Simulation summary

Crystal	Space group	experiment	Functional	Theoretical band gap [eV]
InF3	R-3c	band gap 8.2 eV	DFT-HSE06	6.45